Simulation summary

At the hybrid DFT (HSE06) level, Sn substituting for Pd in Cr3PdN in R-3m (1 in 7) (remark: not the ground state; doubtful) shows a density of states N(E) averaged over approximately E_F ± 0.4 eV of 0.634 states/eV per atom. At the SCAN level, a neutral Co vacancy in HfCo2 in Fd-3m (24-atom cell) shows a density of states N(E) averaged over approximately E_F ± 0.4 eV of 0.719 states/eV per atom, a spin polarization P close to the Fermi level of -18.98 %, a net spin magnetisation per cell of 14.22 Bohr magnetons and a highest spin moment of any atom of 1.241 Bohr magnetons. At the hybrid DFT (HSE06) level, niobium incorporated on the germanium sublattice in A15 Mo3Ge (doped with 25% niobium) shows a density of states N(E) averaged over approximately E_F ± 0.4 eV of 0.443 states/eV per atom. At the HISS level, oxygen incorporated on the nitrogen sublattice (site 4 of 4) in ordered Ta1.75Nb0.25N in P3m1, trigonal (on 1 of 16 sublattice sites) shows a density of states N(E) averaged over approximately E_F ± 0.4 eV of 0.340 states/eV per atom. At the r2SCAN+D3(BJ)-ATM level, arsenic incorporated on the silicon sublattice (8-fold site) in Sr3Si5 in P31m, trigonal (on 1 of 15 sublattice sites) shows a density of states N(E) averaged over approximately E_F ± 0.4 eV of 0.318 states/eV per atom. According to DFT (LDA), NbVAl2 in P4/mmm, tetragonal has a density of states N(E) averaged over approximately E_F ± 0.4 eV of 0.657 states/eV per atom. According to DFT (LDA), lithium incorporated on the silicon sublattice in D03 triiron silicide (on 1 of 8 sublattice sites) has a density of states N(E) averaged over approximately E_F ± 0.4 eV of 1.104 states/eV per atom, a spin polarization P close to the Fermi level of 27.95 % and a highest spin moment of any atom of 2.276 Bohr magnetons. At the TPSS level, Pt2Co3Ni2Al7 in P2/m, monoclinic shows a density of states N(E) averaged over approximately E_F ± 0.4 eV of 0.405 states/eV per atom, a spin polarization P close to the Fermi level of -7.80 % and a highest spin moment of any atom of 0.851 Bohr magnetons. At the DFT (r2SCAN) level, Rh5Ge2Si in Pbam, orthorhombic shows a density of states N(E) averaged over approximately E_F ± 0.4 eV of 0.490 states/eV per atom. According to DFT-PBEsol, CaMgNi2In4 in Amm2, orthorhombic has a density of states N(E) averaged over approximately E_F ± 0.4 eV of 0.432 states/eV per atom. According to DFT-PBEsol, neutral iron on the thallium site in Tl2Fe3S4 in C2/m, monoclinic (periodic cell with 36 atoms) (remark: doubtful) has a density of states N(E) averaged over approximately E_F ± 0.4 eV of 0.782 states/eV per atom, a spin polarization P close to the Fermi level of -8.79 %, a net spin magnetisation per cell of 5.006 Bohr magnetons and a highest spin moment of any atom of 2.175 Bohr magnetons. At the rVV10 level, a neutral S vacancy (site 2 of 6) in NbSnPtS6 in P3m1 (36-atom cell) shows a density of states N(E) averaged over approximately E_F ± 0.4 eV of 0.261 states/eV per atom. According to hybrid DFT (HSE06), CuPd15Ag20 in Cm, monoclinic has a density of states N(E) averaged over approximately E_F ± 0.4 eV of 0.226 states/eV per atom. At the hybrid DFT (HSE06) level, Mg2Tl in P31m, trigonal shows a density of states N(E) averaged over approximately E_F ± 0.4 eV of 0.304 states/eV per atom. At the SCAN+rVV10 level, rock-salt mercury telluride in Fm-3m, cubic shows a density of states N(E) averaged over approximately E_F ± 0.4 eV of 0.505 states/eV per atom. At the DFT-PBEsol level, neutral manganese on the chromium site in CrMn2Co in P4/mmm, tetragonal (periodic cell with 32 atoms) (remark: doubtful) shows a density of states N(E) averaged over approximately E_F ± 0.4 eV of 0.747 states/eV per atom, a spin polarization P close to the Fermi level of 34.71 %, a net spin magnetisation per cell of 39.29 Bohr magnetons and a highest spin moment of any atom of 2.359 Bohr magnetons. According to DFT-PBEsol, cadmium incorporated on the tantalum sublattice in β-ditantalum nitride (on 1 of 18 sublattice sites) has a density of states N(E) averaged over approximately E_F ± 0.4 eV of 0.346 states/eV per atom. At the SOGGA level, cobalt incorporated on the platinum sublattice (site 3 of 4) in WPt9In2 in P4/mmm, tetragonal (on 1 of 18 sublattice sites) shows a density of states N(E) averaged over approximately E_F ± 0.4 eV of 0.605 states/eV per atom, a spin polarization P close to the Fermi level of -17.10 % and a highest spin moment of any atom of 1.390 Bohr magnetons. According to r2SCAN+SOC, a neutral native boron interstitial in CaPt3B in P-31m, trigonal (periodic cell with 30 atoms) has a density of states N(E) averaged over approximately E_F ± 0.4 eV of 0.317 states/eV per atom. At the DFT (r2SCAN) level, a neutral Ti vacancy (12-fold site) in Ti4Co7Ge3Si3 in R3m (34-atom cell) shows a density of states N(E) averaged over approximately E_F ± 0.4 eV of 0.508 states/eV per atom. According to DFT-PBEsol, silver incorporated on the zinc sublattice in Sc4Pd2NiZn in R-3m, rhombohedral (on 1 of 4 sublattice sites) has a density of states N(E) averaged over approximately E_F ± 0.4 eV of 0.746 states/eV per atom. At the DFT (r2SCAN) level, Hf2TaMoSi2 in Pmn21, orthorhombic shows a density of states N(E) averaged over approximately E_F ± 0.4 eV of 0.260 states/eV per atom. At the DFT (r2SCAN) level, HfZrTi2N4 in R-3m, rhombohedral shows a density of states N(E) averaged over approximately E_F ± 0.4 eV of 0.387 states/eV per atom. According to DFT (r2SCAN), zirconium incorporated on the hafnium sublattice in Hf2V2C3 in C2/m, monoclinic (on 1 of 10 sublattice sites) has a density of states N(E) averaged over approximately E_F ± 0.4 eV of 0.394 states/eV per atom. According to r2SCAN+SOC, Pd2In3 in P-3m1, trigonal (remark: doubtful) has a density of states N(E) averaged over approximately E_F ± 0.4 eV of 0.303 states/eV per atom. According to HISS, a neutral oxygen interstitial defect in Zr2Ti5NiSi8 in Pm, monoclinic (periodic cell with 32 atoms) has a density of states N(E) averaged over approximately E_F ± 0.4 eV of 0.307 states/eV per atom. According to WC, Ga substituting for Al in Y3ZnAl2 in P4/mmm (1 in 8) has a density of states N(E) averaged over approximately E_F ± 0.4 eV of 0.605 states/eV per atom. According to DFT (r2SCAN), platinum incorporated on the niobium sublattice (12-fold site) in Nb5Se4 in I4/m, tetragonal (doped with 20% platinum) has a density of states N(E) averaged over approximately E_F ± 0.4 eV of 0.528 states/eV per atom. According to DFT-PBEsol, Ti9AlGa5 in Cm, monoclinic has a density of states N(E) averaged over approximately E_F ± 0.4 eV of 0.916 states/eV per atom, a spin polarization P close to the Fermi level of -1.93 %, a highest spin moment of any atom of 0.346 Bohr magnetons and a ΔH_mix relative to Ti3Al2 (R-3m) and Ti3Ga2 (R-3m) of -0.369 meV/atom. At the hybrid DFT (HSE06) level, scandium incorporated on the calcium sublattice in Ca2Pt3CuGa4 in P-4m2, tetragonal (on 1 of 8 sublattice sites) shows a density of states N(E) averaged over approximately E_F ± 0.4 eV of 0.407 states/eV per atom. At the hybrid DFT (HSE06) level, antimony incorporated on the germanium sublattice (site 2 of 8) in Co3Ni5Ge8 in Pm, monoclinic (on 1 of 16 sublattice sites) shows a density of states N(E) averaged over approximately E_F ± 0.4 eV of 0.231 states/eV per atom. At the HSE12s level, Zn substituting for Al in In3Al2P5 in C2/m (1 in 6) shows a density of states N(E) averaged over approximately E_F ± 0.4 eV of 0.375 states/eV per atom.